Q: What does r2SCAN give for AuSi4Sb2 in C2/m (-2% equibiaxial strain in (001))?
A: The longest Sb bond length in the first coordination shell is 2.916 Å and the (001) out-of-plane strain is 1.360 %.

Q: What does r2SCAN give for Cu6GaSb in Pmm2?
A: The longest Sb bond length in the first coordination shell is 2.750 Å.

Q: What does PBEsol give for BaSbH in P1 (-3% equibiaxial strain in (010))?
A: The longest Sb bond length in the first coordination shell is 2.902 Å and the (010) out-of-plane strain is 2.361 %.

Q: What does r2SCAN give for Bi3SbS3 in P21/m (+2% biaxial strain in the (100) plane)?
A: The longest Sb bond length in the first coordination shell is 3.550 Å and the (100) out-of-plane strain is -1.724 %.

Task: estimate the r2SCAN result for In5P2Bi2Sb in C2 (+1.5% equibiaxial strain in (001)).
Answer: longest Sb bond length in the first coordination shell 2.859 Å and (001) out-of-plane strain -1.431 %

Task: estimate the r2SCAN result for Al8PAs3Sb4 in C2 (-1.5% [010] uniaxial strain).
Answer: longest Sb bond length in the first coordination shell 2.672 Å and mean transverse strain ε_trans 0.498 %

Q: What does r2SCAN give for Zn3Sb2 in C2/m (-2.4% equibiaxial strain in (010))?
A: The longest Sb bond length in the first coordination shell is 3.266 Å and the (010) out-of-plane strain is 1.507 %.

Task: estimate the r2SCAN result for Sb4Ta2O11 in P-1 (+3% biaxial strain in the (001) plane, other dimensions held) (remark: doubtful: a label or description may not fit the structure that was computed).
Answer: longest Sb bond length in the first coordination shell 2.745 Å

Q: What does r2SCAN give for InSb in Cmcm (+1% equibiaxial strain in (010))?
A: The longest Sb bond length in the first coordination shell is 4.123 Å and the (010) out-of-plane strain is -0.565 %.

Task: estimate the r2SCAN result for Pd2CoNiSb8 in P-1 (+0.75% equibiaxial strain in (001)).
Answer: longest Sb bond length in the first coordination shell 2.857 Å and (001) out-of-plane strain -0.490 %

Task: estimate the r2SCAN result for In5SnSb2AsTe in P1.
Answer: longest Sb bond length in the first coordination shell 2.860 Å

Q: What does PBEsol give for NaSbV4O12 in P-1?
A: The longest Sb bond length in the first coordination shell is 2.263 Å.

Task: estimate the r2SCAN result for In5AlP4Sb2 in Cm (-1% [010] uniaxial strain).
Answer: longest Sb bond length in the first coordination shell 2.831 Å and mean transverse strain ε_trans 0.259 %

Q: What does r2SCAN+D3(BJ) give for Sb2S7 in P-1?
A: The longest Sb bond length in the first coordination shell is 2.591 Å.

Task: estimate the r2SCAN result for In5PSb4 in Cmmm (under an applied pressure of 1 GPa).
Answer: longest Sb bond length in the first coordination shell 3.686 Å and volumetric strain -2.515 %

Task: estimate the r2SCAN result for Ga4Al4AsPSb6 in Cm (under an applied pressure of 3 GPa).
Answer: longest Sb bond length in the first coordination shell 2.636 Å and volumetric strain -4.570 %